DFT results

At the r²SCAN level, tetragonal ordered In$_{0.2}$Al$_{0.8}$As (space group I$\bar{4}$) shows an average volume per atom of 24 A^3/atom.
At the r2SCAN+rVV10 level, orthorhombic Y$_{2}$Se$_{3}$ (space group Fddd) shows an average volume per atom of 29 A^3/atom.
At the r2SCAN+rVV10 level, rhombohedral YCrCl$_{6}$ (space group R3) shows a total magnetic moment per atom of 0.4 μB/atom.
At the HSE06 level, tetragonal K$_{5}$Cu$_{3}$Cl$_{9}$ (space group I4mm) shows a bandgap calculated with the HSE06 hybrid functional of 1.13 eV.
According to r2SCAN+U, monoclinic CuNi(BO$_{3}$)F (space group Pc) has an E$_{compound}$ − E$_{competing}$ phases of 71 meV/atom.
According to r²SCAN, orthorhombic KNaOs$_{2}$O$_{6}$ (space group Imma) has a mass per unit volume of 6.61 g/cm^3, a cohesive energy per atom of 4.91 eV atom⁻¹ and a DOS at the Fermi level of 0.107 per eV per atom.
According to PBEsol, tetragonal Eu$_{2}$O$_{2}$Te (space group I4/mmm) has a f → unoccupied band transition energy within Hubbard-I of 8.1 eV.
According to PBEsol, tetragonal Ba$_{2}$Ag$_{2}$FeO$_{2}$Se$_{2}$ (space group I4/mmm) has a mass per unit volume of 7.02 g/cm^3.